Simulation summary

PBEsol predicts that PdNi2Si2 [P4/mbm] has an elastic constant C33 of 261.7 GPa, an elastic constant C44 of 64.07 GPa, a Poisson's ratio (Hill average) of 0.341, a longitudinal speed of sound in a polycrystal of 6.223 km/s, a transverse speed of sound in a polycrystal of 3.056 km/s and an elastic Debye temperature of 448.5 K.
PBEsol predicts that NiPtO3 [R-3] (remark: not the ground state) has an elastic constant C33 of 246.9 GPa, an elastic constant C44 of 84.63 GPa, a largest spin moment on one atom of 1.470 μB, a Poisson's ratio (Hill average) of 0.343, a longitudinal speed of sound in a polycrystal of 5.639 km/s and a transverse speed of sound in a polycrystal of 2.755 km/s.